First-principles data

| compound | symmetry | system | theory | result |
|---|---|---|---|---|
| In<sub>2</sub>VF<sub>6</sub> | C2/m, No. 12 | magnetic moments reversed on every other (001) plane | hybrid DFT (HSE06) | net magnetization 0.00 μ_B/atom |
| Cu<sub>2</sub>CdSnTe<sub>4</sub> | Aem2, No. 39 | - | PET-OMAD-S (machine-learned potential) | average volume per atom 29.7 Å^3/atom |
| Mg2Pt4AlGa3 | Pmm2 | - | BEEF-vdW | electronic DOS in a window of about ±0.4 eV centered on the Fermi energy 0.350 states/eV per atom |
| TiPd<sub>3</sub>Au<sub>2</sub> | Cmmm, No. 65 | - | hybrid DFT (HSE06) | electronic DOS in a window of about ±0.2 eV centered on the Fermi energy 0.344 states/eV per atom |